Compound, Space group, System, Theory, Mean nearest-neighbor separation [Å], Slab thickness d between the centres of the outermost atoms [Å], Minimum distance between any two atoms [Å]
RbKAuAs, Ama2, "(110) surface, 9.7 Å film", GGA-PBEsol, 2.862, 8.193, 2.461